Calculated properties

Within r²SCAN+rVV10, Tl2NpBr6 (space group P-31m) is found to have a mean atoms-in-molecules (AIM) charge on Tl of 0.70 e, a mean atoms-in-molecules (AIM) charge on Np of 2.13 e and a mean atoms-in-molecules (AIM) charge on Br of -0.59 e.
Ag (space group R-3m) was studied in r2SCAN meta-GGA, where its mean atoms-in-molecules (AIM) charge on Ag equals 0.00 e.
Within r²SCAN+rVV10, C14H10Cl3NO4 (space group C2) is found to have a mean atoms-in-molecules (AIM) charge on C of 0.29 e, a mean atoms-in-molecules (AIM) charge on H of 0.28 e, a mean atoms-in-molecules (AIM) charge on O of -1.26 e, a mean atoms-in-molecules (AIM) charge on N of -1.20 e and a mean atoms-in-molecules (AIM) charge on Cl of -0.21 e.
Within r2SCAN meta-GGA, Na3GeS3 (space group P2_1/c) is found to have a mean atoms-in-molecules (AIM) charge on Na of 0.86 e, a mean atoms-in-molecules (AIM) charge on Ge of 1.05 e and a mean atoms-in-molecules (AIM) charge on S of -1.22 e.